Computed values

With scalar-relativistic r2SCAN, we obtain for a neutral P atom interacting with a neutral Ga atom in vacuum (lowest electronic state found, interaction energy divided by the bare nuclear Coulomb repulsion) (remark: not checked against measurements) a ratio of the interatomic potential to the unscreened nuclear Coulomb repulsion at 0.5 Å of 0.0681, a ratio of the interatomic potential to the unscreened nuclear Coulomb repulsion at 0.6 Å of 0.0463, a ratio of the interatomic potential to the unscreened nuclear Coulomb repulsion at 0.7 Å of 0.0303, a ratio of the interatomic potential to the unscreened nuclear Coulomb repulsion at 0.8 Å of 0.0202, a ratio of the interatomic potential to the unscreened nuclear Coulomb repulsion at 0.9 Å of 0.0139 and a ratio of the interatomic potential to the unscreened nuclear Coulomb repulsion at 1 Å of 0.00982. With HSE06, we obtain for a N atom occupying an O lattice site (NO) in YAG (yttrium aluminium garnet) (remark: a further charge may be stable; not checked against measurements) a q_min (lowest stable charge state) of -1 e. With RPBE//rev-vdW-DF2, we obtain for the reaction Mo(acac)* → Mo* + acac* on Mo(110) (acac: acetylacetonate) (remark: the barrier may be far too high, as the path may not begin at the reactant's lowest pose) an activation energy from the adsorbed reactant of 0.73 eV. Calculations on the gas-phase reaction RuF3 + NH3 → RuF2(NH2) + HF with r2SCAN-D4//PBE0-D3(BJ) (remark: not checked against measurements; the saddle lies below the separated products; the reactants first form a complex; the products need a change of spin; the barrier from the reactants' complex may be much higher) yield a one-step enthalpic barrier at 298 K, measured from the isolated reactants of -53.6 kJ/mol. With PBEsol on HSE06 geometries, we obtain for the H interstitial adjacent to a missing As atom (H_i–v_As) in ZB gallium monoarsenide (charge -1, spin 1/2, about C1 symmetry, nucleus: Ga with 3 As at 2.49 to 2.67 Å, 1 Ga at 2.73 Å and 1 H at 2.77 Å, 3.62 Å from the atom with the most spin) (remark: this charge is never the stable one) a Voronoi spin population of the atom of 0.046 electrons. Calculations on the reaction Y-O + HF → Y-F + H-O of one molecule with one Y-O bond in non-crystalline Y2O3 (for one 2.19 Å Y–O linkage taken as typical, its attacked Y having 6 bonds to O and its outgoing O bridging 4 Y at 107°, 110° and 133° to the linkage) with r2SCAN+rVV10 (remark: this method missed its lab check on reaction energies; a learned potential made the glass; other bonds change too; the search is unsure in glasses with a metal; the molecule falls apart with no barrier; the attacked bond doesn't fully break) yield a reaction free energy ΔG (T = 25 °C, p = 1 bar for each gas) of -0.84 eV, a reaction free energy ΔG (T = 400 °C, p = 1 bar for each gas) of -0.26 eV and a reaction free energy ΔG (T = 900 °C, p = 1 bar for each gas) of 0.50 eV. Calculations on a Mg atom occupying a Ga lattice site (MgGa) in beta-gallium sesquioxide (space group C2/m) (-1 charge state, on the gallium site with 6 oxygen neighbors between 1.94 and 2.07 Å) with r2SCAN (remark: such values missed their lab check) yield an initial-state EB(defective) − EB(pristine) for O 1s, averaged over 3 atoms 2.0 Å from the defect center of -1.02 eV, an O 1s BE(defective) − BE(pristine), initial state only, 2-atom mean for the lower-valued of 2 kinds of site at 2.1 Å from the defect centre of -0.80 eV and an initial-state O 1s core-level binding energy shift relative to the pristine crystal for an atom 2.1 Å from the defect center (higher value of 2 inequivalent site types at that distance) of -0.77 eV. Calculations on the reaction Ru(EtCp)2 → C14H17Ru* + H* (by C-H scission; Ru(EtCp)2 = bis(ethylcyclopentadienyl)ruthenium) at a full inhibitor layer of 2,2,6,6-tetramethyl-3,5-heptanedione (enol) (bound by Hthd → C11H19O2* + ½ H2; 1.3 per nm²), less one molecule per cell, on Cu(111) (clean surface) (surface cell area 1.48 nm², p = 10 Pa) with transition-state theory on rev-vdW-DF2//r2SCAN+rVV10 (remark: not checked against measurements; an unconfirmed saddle; no path to this product was searched; the inhibitors move aside, over an unknown barrier; with estimated vibrations) yield a log kb (base 10, backward reaction, s⁻¹) at 250 °C of 1.3. With CCSD(T)//ωB97X-D3(BJ), we obtain for the gas-phase ion-pair formation e⁻ + InH2(OEt) → InH(OEt)⁺ + H⁻ + e⁻ (remark: not checked against measurements) a thermochemical threshold at 0 K of 9.03 eV. With r2SCAN+rVV10, we obtain for perovskite SrTiO3 with 1 Cd for Sr in 4 formula units (stress-free, space group Cm, pseudocubic axes a ≤ b ≤ c) (remark: this method missed its lab check; functionals disagree on how polar it is; the cell is polar, so this may be a frozen ferroelectric's response; omits the quantum motion that keeps real SrTiO3 non-polar) a soft-mode frequency along the a axis of 29 cm⁻¹, a frequency of the b-polarised soft phonon of 97 cm⁻¹, a soft-mode frequency (E ∥ c) of 79 cm⁻¹, a fraction of the a-axis ionic permittivity due to the soft mode of 0.98, a soft-mode fraction of the ionic dielectric tensor component ε_ion,bb of 0.19 and a proportion of the ionic dielectric response along c arising from the soft phonon of 0.42. With ωB97M-V/SMD//B3LYP-D4, we obtain for the second transition state in the aqueous cleavage of the Si-H bond of SiH(SiH3)2-H (a cluster model of silicon) by OH⁻ (no further explicit waters, etchant at 1 mol/L, associative path; at this point: Si-H breaks and H transfer) a WBI of the Si–H bond to the leaving group of 0.15, a charge of the central Si in Knizia's intrinsic atomic orbital scheme of 0.64 e and an intrinsic atomic orbital (IAO) charge of the departing hydrogen of -0.66 e. With PBE0-D3(BJ)/SMD//B3LYP-D4, we obtain for the aqueous-phase Ge-Ge bond-breaking reaction of HF with Ge(SiH3)2(OH)-GeH3 (a model compound for SiGe) (adduct-free direct pathway, 1 M etchant, 3 added explicit waters) (remark: this method missed its lab check; the change with temperature is unreliable; ωB97M-V's barriers for Ge and SiGe are far above those from measured etch rates) a common logarithm of the transition-state theory (TST) rate per bond per second in 1 molar etchant at 80 °C of -9.2. With r2SCAN, we obtain for an O atom (neighbours Ga at 1.90 Å (which has 3 O), Zn at 1.98 Å (4 O), Zn at 2.02 Å (4 O), In at 2.15 Å (5 O); 2.28 Å from the defect) at an O vacancy (charge +1; the missing O was bonded to 1 In and 2 Ga; nearest metals Ga at 1.5 Å, Ga at 1.7 Å, In at 2.4 Å, In at 3.4 Å and In at 3.7 Å) in melt-quenched amorphous InGaZnO4 (quench rate 270 K/ps) (remark: a learned potential made the glass; this form is never the stable one in HSE06) a s-orbital spin population in the atom's PAW sphere of 0.006 electrons and an atomic p spin population (PAW sphere) of 0.068 electrons. With scalar-relativistic Hartree-Fock, we obtain for a neutral Y atom interacting with a neutral Zr atom in vacuum (spin treatment: unrestricted, state: lowest found) (remark: unlike r2SCAN's) a N↑ − N↓ at 1.1 Å separation of 3, a N↑ − N↓ at 1.6 Å separation of 5, a N↑ − N↓ at 2 Å separation of 7 and a N↑ − N↓ at 2.2 Å separation of 7. With rev-vdW-DF2, we obtain for the reaction tmm* + O* → CH2C(CH)CH2* + OH* on Ru(0001) (tmm: trimethylenemethane) (remark: not checked against measurements) a reaction energy with each species adsorbed separately of 0.93 eV. With ωB97M-V//r2SCAN+rVV10, we obtain for the reaction HfCl4 → HfCl3* + Cl* (dissociative adsorption) on bare monoclinic HfO2(-111) (1.31 nm² cell) (remark: r2SCAN+rVV10 missed its lab check on barriers; a lower path may exist) an activation barrier relative to the adsorbed state of 0.84 eV, a transition-state energy relative to the separated reactants of -2.91 eV and a reverse barrier of 0.37 eV.